chromic sulphate(0001) surface in #148, top layer Cr, then 3 O, from the bulk band edges; DFT-HSE06; ionization energy: 9.1 eV
Mg3Sb2 in P-3m1, Sc on Mg's site, site 1a at 0 0 0, in the growth that favours it most; r2SCAN+rVV10 with HSE06 band edges; formation energy with Fermi level at valence band top (charge +1): -0.23 eV; formation energy with Fermi level at valence band top (charge 0): 0.34 eV; formation energy with Fermi level at valence band top (charge -1): 1.08 eV
zinc-blende boron monoarsenide, Mn diffusing interstitially, +1 charge state, unpaired electrons: 4; DFT-r2SCAN (remark: this method missed its lab check); migration barrier (in all three dimensions): 1.56 eV
stannite-type copper zinc tin selenide(110) surface, top layer Cu2Se2, then ZnSnSe2 and, on the other side, top layer ZnSnSe2, then Cu2Se2; DFT-r2SCAN; mean surface energy: 0.45 J/m²; mean tensile surface stress averaged over directions: 0.6 N/m
Bi2InS4 in Pbam, (100) surface, ending in Bi over S, S and In; DFT-r2SCAN; tensile surface stress averaged over directions: 0.1 N/m
C3H5LiO4 in P21/c, (010) surface, ending in H over O, from the bulk band edges; DFT-HSE06; ionization energy: 7.5 eV
intermetallic LaMg2AuGa(112) surface in #107, top layer Au, then LaMg2 and, on the other side, top layer Ga, then LaMg2; DFT-r2SCAN; mean surface energy: 0.94 J/m²; mean tensile surface stress averaged over directions: 0.2 N/m
Bi4ClI3O4 in #38; r2SCAN+rVV10; energy above hull: 12 meV/atom; cohesive energy: 3.46 eV/atom; density: 7.75 g/cm³; formation energy with spin-orbit coupling: -1.031 eV/atom
BaAg2MnV2O8 in P-3, (10-10) surface, ending in O (out of AgVO2) over AgVO (out of AgVO2) and O, from the bulk band edges; r2SCAN+U; ionization energy: 6.3 eV
strontium calcium selenide SrCaSe2 in #129, point defect V(Sr), in the growth regime where the defect forms most readily; r2SCAN+rVV10 with HSE06 band edges; formation energy with Fermi level in mid gap: 1.00 eV
titanium ruthenium oxide Ti3RuO8 in #71, point defect V(O)×, 8m position at fractional coordinates 0.24, 0, 0.2, under oxygen-rich conditions; DFT-r2SCAN; unrelaxed formation energy: 4.83 eV; change of net moment: 0.1 μB
β-thallium(I) tellurite, point defect Sb(Te); DD-RSH-CAM; transition level above valence band (+1/-1): 1.64 eV; transition level below conduction band (+1/-1): 1.91 eV
BiSbTe3 in #10, point defect Pb(Bi), in the growth regime where the defect forms most readily; r2SCAN+rVV10 with HSE06 band edges; formation energy with Fermi level in mid gap: -0.02 eV
BBaF2GaO3 in #176, point defect Mg(Ga); DD-RSH-CAM (remark: further charges may be stable); transition level above valence band (0/-1): 2.93 eV; transition level below conduction band (0/-1): 6.75 eV
intermetallic CaMg2Bi2 in #164, point defect V(Ca), in the growth regime where the defect forms most readily; r2SCAN+rVV10 with HSE06 band edges; formation energy with Fermi level at valence band top (charge 0): 1.21 eV; formation energy with Fermi level at valence band top (charge -1): 1.22 eV; formation energy with Fermi level at valence band top (charge -2): 1.28 eV
yttrium phosphide Y2P in #166; r2SCAN+rVV10; exfoliation energy: 119.9 meV/Å²; exfoliation energy: 530 meV/atom; layer states at Fermi level: 0.96 per eV per atom; layer work function: 3.55 eV; layer net moment: 2.11 μB per formula unit
calcium zinc silicide CaZn2Si2 in #139, (103) facet, top layer Zn, then Si; DFT-r2SCAN; surface energy: 0.7 J/m2
BaHfO9Si3 in #188, point defect Si(Hf); r2SCAN with HSE06 band edges; emission width at 300 K (electron capture at charge +1): 0.84 eV
Cu2FeSe4Si(110) surface in #121, top layer Se, then 2 Cu, from the bulk band edges; DFT-r2SCAN; electron affinity: 4.8 eV
intermetallic Mg8Ga in #139; DFT-r2SCAN; nearest neighbours (Mg–Mg): 3.03 Å; nearest neighbours (Mg–Ga): 3.07 Å
Ca2GeSiN4 in I-4, Ca on Ge's site; r2SCAN with HSE06 band edges; zero phonon line (electron capture at charge -1): 2.99 eV; relaxation energy (electron capture at charge -1): 1.03 eV; mean phonon energy (electron capture at charge -1): 64 meV; classical barrier to nonradiative capture (electron capture at charge -1): 0.93 eV; emission peak if radiative (electron capture at charge -1): 1.96 eV; emission width at 300 K (electron capture at charge -1): 0.66 eV
CNZr6(0001) surface in #163, top layer a half layer of N, then 3 Zr; DFT-r2SCAN; outer atoms move out from slab middle (N): -0.44 Å
LuO4Y in #8, point defect Cl(O), Wyckoff site 2a, x = 0.59, y = 0, z = 0.78; r2SCAN with HSE06 band edges; emission width at 300 K (electron capture at charge 0): 0.75 eV
CuFeO(PO4) in Pnma, (001) surface, ending in 2 O over Fe, from the bulk band edges; DFT-HSE06; electron affinity: 4.0 eV
calcium gallium oxide Ca5Ga6O14 in #36, point defect V(Ga), 8b site (0.24, 0.1, 0.27); r2SCAN with HSE06 band edges; unpaired electrons (charge +3): 0.00; unpaired electrons (charge +2): 1; unpaired electrons (charge +1): 0.00; unpaired electrons (charge 0): 1; unpaired electrons (charge -1): 0.00; unpaired electrons (charge -2): 1
hafnium titanium nitride HfTiN2 in #123, (100) facet, top layer a half layer of HfN, then TiN; DFT-r2SCAN; surface energy: 2.2 J/m2
PrOBr in P4/nmm, Zr on Pr's site; r2SCAN+rVV10 with HSE06 band edges; unpaired electrons outside 4f shells (charge +1): 0.00; unpaired electrons outside 4f shells (charge 0): 1
silver nickel fluoride AgNiF3 in #63, (001) facet, top layer a half layer of AgF, then F; r2SCAN+U; surface energy: 0.8 J/m2
α-aluminium orthophosphate, point defect H(i), in the growth regime where the defect forms most readily; r2SCAN with HSE06 band edges; formation energy with Fermi level at valence band top (charge +1): -1.94 eV; formation energy with Fermi level at valence band top (charge 0): 3.31 eV; formation energy with Fermi level at valence band top (charge -1): 7.83 eV
HfTi2Pd4Sb4 in I-42m, (110) surface, ending in Pd over Ti2Sb2, from the bulk band edges; DFT-r2SCAN; electron affinity: 3.8 eV
SrHfPt in P4/nmm, (103) surface, ending in Sr over Pt (out of HfPt), Hf (out of HfPt) and Sr; DFT-r2SCAN; surface energy: 0.9 J/m2
dysprosium aluminum chloride DyAl3Cl12 in #151, point defect Si(Al), 6c site (0.03, 0.44, 0.27); r2SCAN+rVV10 with HSE06 band edges (remark: further charges may be stable; 4f levels left out); transition level above valence band (+1/-1): 3.88 eV; transition level below conduction band (+1/-1): 1.82 eV